Compound; Space group; System; Method; Remark; Result
tetragonal V5RhZn2; P-4m2; -; r²SCAN; -; formation enthalpy -0.17 eV/atom
rhombohedral LaPtAuIn; R3m; -; HSE06; -; calculated bandgap 0.00 eV
Hg3Zn4Te7; I-4m2; -; PBEsol; -; average volume per atom 30.7 Å^3/atom
monoclinic Au2HgSiS2Se2; C2; -; r²SCAN; doubtful; hole eff. mass (directional harmonic avg.) 1.209 m₀
rhombohedral CsRb2Au3Bi2; R-3m; -; PBEsol; -; electron band mass 0.23 m₀
rhombohedral ordered AlAs0.4P0.6; R3m; -; r²SCAN; -; average volume per atom 21.5 Å^3/atom
tetragonal CaIrMnSi2; I-4m2; -; HSE06; -; magnetic moment per atom 0.63 μB per atom
tetragonal WPtCu; P4/nmm; (110) plane strained biaxially by +2%; AM05; -; average volume per atom 14.2 Å^3/atom